With PBEsol, we obtain for Ag3CuScMg in R3m a calculated energy gap of 0.00 eV.
Calculations on MnSrCs2I4Br2 in I4/mmm with HSEsol (remark: doubtful) yield a direction-averaged hole mass mh (harmonic mean) of 0.662 m_e.
Calculations on ZrMo2CN2 in P3m1 with PBEsol yield a c33 of 428.0 GPa, a c44 of 114.4 GPa, a polycrystalline Poisson's ratio ν (Hill average) of 0.334, a longitudinal sound velocity vl (polycrystalline) of 7.413 km/s, an aggregate shear-wave velocity VS of 3.702 km/s and an elastic Debye temperature θD of 562.1 K.
With PBEsol+D3(BJ), we obtain for SrLi2SiTe4 in I-42m a volume per atom of 27.2 Å³/atom.
Calculations on Li7O2Cl3 in I4/mmm (P = 1.5 GPa) with DD-RSH-CAM yield a calculated energy gap of 8.81 eV.
Calculations on AlInTe3 in P2_1/m with rVV10 (remark: without LO-TO splitting) yield a highest Γ-point phonon frequency of 370 cm⁻¹.
With HSE06, we obtain for TaTi3C2N2 in P-6m2 an average DOS within approximately ±0.2 eV of the Fermi level of 0.285 states/eV per atom.
Calculations on PdCoGe4 in R-3m (biaxially strained by -3% in the (0001) plane) with r2SCAN yield a lowest q = 0 optical phonon frequency ν_opt (minus sign if imaginary) of 64.44 cm⁻¹.
With r²SCAN+D3(BJ)-ATM, we obtain for dicopper antimonide in Fm-3m (in the unit cell of Rh2Sb) an average DOS within approximately ±0.2 eV of the Fermi level of 0.353 states/eV per atom and an avg. Fermi velocity vF of 9.540 10⁵ m/s.
With r²SCAN+rVV10, we obtain for rhenium nitride tetrachloride in I4 (P = 2 GPa) a lowest q = 0 optical phonon frequency ν_opt (minus sign if imaginary) of 125.2 cm⁻¹.
Calculations on Ga3Al2AsSb4 in R3m with r2SCAN yield an average DOS within approximately ±0.2 eV of the Fermi level of 0.027 states/eV per atom.
With r²SCAN+SOC, we obtain for HfSnK2Se4 in P2/m ([100]–[010] shear strain: +3.38%) an elastic strain energy of 3.176 meV/atom and a shear stress σs of 1.066 GPa.
With LDA, we obtain for Sn3TiS3Se5 in P3m1 a calculated Eg^dir of 0.332 eV.
Calculations on ilmenite-type sodium manganese trichloride with LMBJ yield a maximum site-projected spin moment of 4.505 μB.
Calculations on TiK3NaS4 in P-43m with G0W0+BSE yield an Eb (lowest direct exciton) of 1.603 eV and a first bright exciton energy EX of 2.599 eV.
Calculations on ScAl3 in R-3m with LDA yield an average DOS within approximately ±0.4 eV of the Fermi level of 0.325 states/eV per atom.